DFT-r2SCAN predicts that a La-on-Hf substitution in o-hafnium dioxide [Pca21, No. 29] (net spin moment: 3 μB for charge +2, 2 μB for charge +1) (remark: the same atoms are lower as another defect; the spin is unsure; one charge would lose its carrier to a band; the host itself traps this carrier about as well; this method missed its lab check) has a transition level above valence band (+2/+1) of -0.21 eV and a transition level below conduction band (+2/+1) of 5.14 eV.